{"formula": "MnWB (manganese tungsten boride)", "sg": "#127", "xc": "MACE-MPA-0 (machine-learned potential)", "atomic volume [Å^3/atom]": 10.6}